Computed values

| crystal | symmetry | lab value | functional | result |
|---|---|---|---|---|
| ErNiGeSi2 | Cmmm | - | r2SCAN | mass density 7.18 g/cm3; energy above the convex hull of competing phases 19 meV/atom; density of states at the Fermi energy 0.23 per eV per atom |
| CaGeN | P4/nmm | - | r2SCAN+rVV10 | mass density 4.47 g/cm3; energy above the convex hull of competing phases 22 meV/atom; crystal binding energy relative to isolated atoms 4.53 eV per atom; density of states at the Fermi energy 0.17 per eV per atom |
| MgTi2Ir3 | P4/mmm, tetragonal | - | r2SCAN | mass density 12.87 g/cm3; energy above the convex hull of competing phases 35 meV/atom; crystal binding energy relative to isolated atoms 6.27 eV per atom; density of states at the Fermi energy 0.51 per eV per atom |
| ScAs3Te6 | P2_1/m, monoclinic | - | r2SCAN+rVV10 | mass density 5.95 g/cm3; energy above the convex hull of competing phases 60 meV/atom; crystal binding energy relative to isolated atoms 3.15 eV per atom |
| Ba3Zr2S7 | I4/mmm | - | r2SCAN+rVV10 | mass density 4.26 g/cm3; energy above the convex hull of competing phases 7 meV/atom; crystal binding energy relative to isolated atoms 5.55 eV per atom |
| zinc-blende indium arsenide | F-43m, cubic | density = 5.67 g/cm³ (cubic, 298 K), cohesive energy = 3.1 eV per atom (298 K) | r2SCAN+rVV10 | mass density 5.60 g/cm3; energy above the convex hull of competing phases -274 meV/atom; crystal binding energy relative to isolated atoms 3.21 eV per atom |
| Cu11O2(AsO4)6 | P-1, triclinic | - | r2SCAN+U | mass density 5.31 g/cm3; energy above the convex hull of competing phases 24 meV/atom |
| KCdAs | P4/nmm | - | r2SCAN+rVV10 | mass density 4.65 g/cm3; energy above the convex hull of competing phases -116 meV/atom; crystal binding energy relative to isolated atoms 2.33 eV per atom |
| SeS7 | C2/c | - | r2SCAN+rVV10 | mass density 2.46 g/cm3; energy above the convex hull of competing phases 11 meV/atom; crystal binding energy relative to isolated atoms 3.00 eV per atom |
| SrThIr4 | F-43m, cubic | - | r2SCAN | mass density 16.00 g/cm3; energy above the convex hull of competing phases -15 meV/atom; crystal binding energy relative to isolated atoms 6.69 eV per atom; density of states at the Fermi energy 0.45 per eV per atom |
| TaVO4 | I4_1md, tetragonal | - | r2SCAN+U | mass density 7.38 g/cm3; energy above the convex hull of competing phases -46 meV/atom |
| KFe2S3 | Cmcm | density = 3.029 g/cm³ (rasvumite, calculated from cell, X-ray) | r2SCAN | mass density 2.97 g/cm3; energy above the convex hull of competing phases -32 meV/atom; crystal binding energy relative to isolated atoms 4.08 eV per atom |